DFT results

Compound; Symmetry; Case; Method; Remark; Result
the gas-phase dissociative ionization e⁻ + tBuOH → CH3C(CH2)(CH3)OH + H⁺ + 2 e⁻; -; parent molecule: tert-butanol; B2GP-PLYP-D3(BJ)//ωB97X-D3(BJ); this method's mean absolute error is over its lab check's limit; thermodynamic threshold (T = 0 K) 17.83 eV
adsorbate-free Cu(111); -; reaction MoO2Cl2 → MoO2Cl* + Cl* (dissociative adsorption), A = 0.88 nm² per surface cell; r2SCAN+rVV10; not checked against measurements; "precursor-state adsorption energy before reaction (negative = bound) -1.45 eV; E_rxn (product vs. separated reactants) -1.84 eV; reaction energy for the lowest-energy site found, from separated reactants to product -1.91 eV"
Pb2ZrTiO6; R3m; Sb on Pb's site, on the 3a site with 9 O neighbours at a mean 2.77 Å; DD-RSH-CAM; this charge state isn't settled; "closest antimony–oxygen distance, charge state -1 2.08 angstrom; Sb dopant offset from the lattice site at q = -1 0.25 angstrom"
amorphous InZnO_x (In/Zn = 1/5); -; "Zn atom (with a share of the trapped electrons; neighbours O at 1.92 and 2.03 Å; H at 2.01 Å; nearest metal Zn at 2.44 Å; 2.01 Å from the defect) at an O vacancy holding one H (charge -1; as H on metal; the missing O was bonded to 4 Zn; nearest metals Zn at 1.8 Å, Zn at 1.9 Å, Zn at 2.1 Å, Zn at 2.7 Å and Zn at 3.1 Å)"; LAK on r2SCAN geometries; "such values missed their lab check; a learned potential made the glass; it may ionize in a larger cell; metals trap two of the electrons, and in HSE06 such forms are almost never as stable as charge +1"; "⁶⁷Zn C_Q 27.1 MHz; ηQ 0.74"
amorphous HfO₂ with 6.7 OH per 100 Å² of surface; -; "dimethylbis(methylcyclopentadienyl)hafnium adsorbed on a full inhibitor layer of bis(dimethylamino)dimethylsilane (bound by SiMe2(NMe2)2 + H* → SiC4H12N* + C2H7N; 1.7 per nm²), A = 1.19 nm² per cell"; transition-state theory on r2SCAN+rVV10; "not checked against measurements; crowded by its periodic images; one patch of a glass that a learned potential made; with estimated vibrations"; "Arrhenius E_des for intact molecular desorption at 250 °C 0.56 eV; log10 of the prefactor of molecular desorption in s⁻¹ at 250 °C 18.4; 150 °C rate constant for desorption as the intact molecule, as log10(k/s⁻¹) 11.7; 250 °C rate constant for desorption as the intact molecule, as log10(k/s⁻¹) 13.0"
4H-SiC; P6₃mc; Mg_Si-N_C complex, polytype 4H, total charge Q = -1, local symmetry Cs; DFT (r2SCAN); -; "mean N–Si distance (defect N to 3 Si neighbours) 1.820 angstrom; total magnetic moment (spin contribution) 0 Bohr magnetons"
clean C(100)-(2×1) surface of diamond, with symmetric dimers, after uptake of 23.7 H atoms/nm²; -; surface area of 1.01 nm² per cell; r2SCAN+rVV10; "a rebuilt layer, which a real surface needn't reach; r2SCAN+rVV10's magnetism here may be an artefact"; no. of broken back bonds (whole cell) 6
gaseous AlH3(thf); -; name: trihydrido(tetrahydrofuran)aluminium; binary-encounter-Bethe (BEB) theory on Hartree-Fock orbitals with an ωB97M-V threshold; not checked against measurements; "electron-impact TICS at 10 eV 0.104 Å²; electron-impact TICS at 12 eV 0.987 Å²; electron-impact TICS at 15 eV 2.51 Å²; electron-impact TICS at 20 eV 5.72 Å²; electron-impact TICS at 30 eV 10.5 Å²; electron-impact TICS at 50 eV 14.4 Å²"
TaSi2; P6222; interstitial Ni; optB86b-vdW on r2SCAN geometries; not checked against measurements; solution energy of Ni relative to bulk Ni 1.03 eV
Br adsorbed on clean TiN(100), coverage 11.2 nm⁻²; -; removal of one surface atom as TiBr3(g), surface area of 0.71 nm² per cell; rev-vdW-DF2//r2SCAN+rVV10; "not checked against measurements; a rebuilt layer, which a real surface needn't reach; an upper bound"; removal energy at the easiest site found, with any ligands taken from the surface 1.90 eV
the gas-phase dissociative electron attachment e⁻ + SiMeBr2 → SiBr2 + CH3⁻; -; -; ωB97M-V//ωB97X-D3(BJ); not checked against measurements; thermodynamic threshold (T = 0 K) 1.89 eV
gaseous TeF5; -; name: tellurium pentafluoride; ωB97X-D3(BJ); -; "Te Hirshfeld charge 0.89 e; lowest F Hirshfeld atomic charge -0.18 e; maximum F partial atomic charge (Hirshfeld) -0.15 e; Hirshfeld spin population ρ_spin(Te) 0.42; minimum Hirshfeld spin population on any F atom -0.01; maximum Hirshfeld spin population ρs(F) 0.15"